First-principles data

Formula & System & Theory & Remark & Distance from the projectile to its nearest atom (at 1.2 fs) [Å] & Distance from the projectile to its nearest atom (at 9.2 fs) [Å] & Distance from the projectile to its nearest atom (at 17.2 fs) [Å] & Distance from the projectile to its nearest atom (at 25.2 fs) [Å] & Distance from the projectile to its nearest atom (at 34.8 fs) [Å] & Distance from the projectile to its nearest atom (at 37.4 fs) [Å] \\
\hline
rearranged form of bare β-Si3N4(0001) & one impact of a neutral 25 eV Br atom, incident along the normal, on a line that passes 1.78 Å from N 0.8 Å below the top and 0.46 Å from Si 1.9 Å below the top, slab at 0 K, depths below the host's highest atom, negative above it & r2SCAN molecular dynamics & one trajectory, not a mean & 3.56 & 3.03 & 2.55 & 2.16 & 1.75 & 1.69 \\